Calculated properties

formula	space group	system	functional	remark	result
Ta_Ir in IrAl(110) (Al/Ir-terminated, site depth 2.3 Å)	-	-	BEEF-vdW on rescaled rev-vdW-DF2 geometries	the same calculation in rev-vdW-DF2 missed its lab check on pure metals	substitutional energy of Ta at the Ir site (μ_Ta and μ_Ir from the pure solids) 1.66 eV; segregation energy E_seg with respect to the same type of site at a depth of 4.4 Å (negative if this site is favoured) -1.25 eV
aqueous cleavage of the Si-O bond of Si(CH2Cl)(OH)2-OSiH3 (a cluster model of a low-k film or a silane's monolayer) by acid hydrolysis with H3O⁺	-	1 M etchant, 3 more waters treated explicitly, associative channel	ωB97M-V/SMD//B3LYP-D4	this method missed its lab check; the change with temperature is unreliable; probably too high, as the hydronium must stay beside the bond	Δ‡G at 80 °C (greatest increase from the reactants or any preceding local minimum) 105.5 kJ/mol; log10 of the pseudo-first-order Eyring rate constant per bond in s⁻¹ at 80 °C and 1 mol/L etchant -2.7; Δ‡G at 160 °C (greatest increase from the reactants or any preceding local minimum) 122.6 kJ/mol; log10 of the pseudo-first-order Eyring rate constant per bond in s⁻¹ at 160 °C and 1 mol/L etchant -1.8
diamond cubic Si	Fd-3m	Au on Si's site, charge 0, spin 1/2, about C1 symmetry, nucleus: Si with 4 Si at 2.35 to 2.36 Å, 5.96 Å from the atom with the most spin	PBEsol on HSE06 geometries	not the lowest state that a search found; the ground state is unsure; the isotropic part lacks core polarization	²⁹Si isotropic hf coupling (A_xx + A_yy + A_zz)/3 -13.8 MHz; anisotropic ²⁹Si hyperfine constant b (A∥ = a + 2b) -3.04 MHz
aqueous [Cd(H3SiO4)(H2O)5]⁺	-	octahedral, singlet, ligand bound by 1 O, protonated at O ×3; ligand, in any protonation state: silicate	ωB97M-V/SMD//B3LYP-D4 with 12 explicit outer waters	-	combined IAO charge of all outer-sphere H2O molecules 0.36 e
(Mg, O)-codoped zb-GaN (Mg on 8.33% of cation sites, O on 8.33% of anion sites)	-	no applied stress, one SQS realization with cell contents Ga44Mg4N44O4	r2SCAN+rVV10	not checked against measurements	relative energy with respect to the wurtzite phase 8.4 meV per formula unit
tetragonal ZrO2 (P42/nmc)	-	-2% biaxial strain relative to the polar phase's (111) plane, lowest-energy orientation for this phase	HSE06 on r2SCAN+rVV10 geometries	the same calculation in r2SCAN+rVV10 missed its lab check	ΔE vs. polar Pca21 film 11.9 meV per formula unit
decomposition of surface-bound CH3CH2CH3 to surface-bound CH3CH2CH2 and hydrogen adatom on Ni(111)	-	-	harmonic transition-state theory on r2SCAN+rVV10//rev-vdW-DF2	the same calculation in rev-vdW-DF2 missed its lab check on barriers	base-10 logarithm of the forward reaction rate constant in s⁻¹ at 200 °C 4.5; base-10 logarithm of the forward reaction rate constant in s⁻¹ at 300 °C 5.8; base-10 logarithm of the forward reaction rate constant in s⁻¹ at 400 °C 6.7; log10 of the site-normalized backward rate constant in s⁻¹ at unit coverages, 300 °C 6.1; log₁₀ of the surface reaction probability per collision from the gas phase at 300 °C -5.6
clean C54-TiSi2(001)	-	surface Si atom (bonded to Si and 4 Ti, and to Ti of the adsorbate; 0.2 Å below the adsorbate-free surface's top heavy atom; one of 2 alike) beside reacted TiCl4 (split into Cl3Ti (on Si and Ti) and Cl (on Ti)), surface coverage 0.64 nm⁻²	PBEsol ΔSCF on r2SCAN+rVV10 geometries	its lab check passed, but had no case like this; the thin slab distorts; the surface is metastable, as it has a lower form; other products may be lower	Si 2p3/2 XPS peak position on a Fermi-referenced binding-energy scale calibrated with one measured line 99.07 eV; silicon 2p3/2 core-electron binding energy shift (ΔCEBE) from the same level in the substrate -0.09 eV
interstitially incorporated N2 molecule in amorphous indium-gallium oxide (In:Ga molar ratio of 3:1)	-	site: beside a void, form at q = 0: N2 molecule, metal bonds: none on either N, E_C − E_F = 0 eV, reference: N2(g)	HSE06 (relaxed in HSE06)	a learned potential made the glass; not checked against measurements; without dispersion; one site in one model	defect formation energy E^f[X^q] for q = 0 1.57 eV
α-cristobalite SiO2(101) with 4.9 Q³ silanols/nm²	-	O atom (in a molecule with no bond to the surface; bonded to C; accepting 2 H bonds from O) of intact adsorbed acetic acid, surface coverage 0.61 nm⁻²	HSE06 ΔSCF on r2SCAN+rVV10 geometries	its lab check passed, but had no case like this	O 1s BE (vs. E_vac of the adsorbate-free surface, one-point calibration to experiment) 538.28 eV; oxygen 1s core-electron binding energy shift (ΔCEBE) from the same level in the substrate 0.33 eV
Si0.5Ge0.5(100)-2×1 with one H saturating the dangling bond of each dimer atom	-	etch step (*Ge)(*GeH)(*Si)Si(OH) + H2O(g) → (*Ge)(*GeH)Si(OH)2 + *SiH (H2O breaking the Si-Si back bond), 1.22 nm² surface cell, reaction at Si breaking its 2.36 Å bond, initial-state bond distances 1.66 Å (O), 2.36 Å (Si), 2.40 Å (Ge) and 2.47 Å (Ge)	r2SCAN+rVV10	one random arrangement of the alloy	dipole change Δμ per cell along the outward surface normal (TS minus starting surface) 0.14 e Å; Hirshfeld charge on the reacting O atom at the transition state -0.13 e; Hirshfeld charge on the reacting H atom at the transition state 0.09 e; change in outward dipole moment per cell from the initial surface to the adsorbed products -0.01 e Å
H_i point defect near the interface of a-ZrO2 on a-Al2O3	-	3.3 Å inside a-ZrO2 from interface 1, coordinated by 1 O (q = +1) or 2 Zr (q = -1)	DFT-r2SCAN	one site in one model; the same calculation in HSE06 missed its lab check	effective electron correlation energy, U_eff, of the defect in charge state 0 -3.55 eV
sapphire (alumina)	-	Co_i defect, net spin moment: 2 μB for charge +3, 3 μB for charge +2, metastable defect configuration for charge +3	HISS	a lower electronic state was found; such barriers missed their lab check, and real ones can be far lower	classical hole trapping barrier from configuration-coordinate potential energy curves, defect charge +2 before capture 0.00 eV; Marcus barrier for hole capture in charge state +2 0.00 eV
the gas-phase dissociative ionization e⁻ + AsCl2(NHMe) → AsCl(NHMe)⁺ + Cl + 2 e⁻	-	-	PBE0-D3(BJ)//ωB97X-D3(BJ)	not checked against measurements	thermochemical threshold E_th(0 K) 10.41 eV
MnP-type platinum monogermanide	No. 62	r²SCAN geometry, b < a < c setting	r2SCAN with spin–orbit coupling + Boltzmann transport with a constant mean free path	not checked against measurements	Δρ_⊥/ρ_0 (orbital, averaged over three axes, Bλ = 100 T·nm) 1.4 %; Δρ_⊥/ρ_0 (orbital, averaged over three axes, Bλ = 1000 T·nm) 40 %; longitudinal orbital MR ratio [ρ(B) − ρ(0)]/ρ(0) at Bℓ = 100 T nm, three-axis mean 0.38 %; longitudinal orbital MR ratio [ρ(B) − ρ(0)]/ρ(0) at Bℓ = 1000 T nm, three-axis mean 8.2 %
rhodium	No. 225	nickel as a solute on the (111) face, fcc-site adsorption of atomic Ni on the terrace, line density 1 per 8.0 Å of step, non-reconstructed (332) vicinal face with close-packed B steps (triangular risers), 12.3 Å terrace width	DFT-PBEsol	-	perpendicular distance d_⊥ above the bulk-terminated terrace 1.72 Å; shortest Ni-Rh interatomic distance 2.37 Å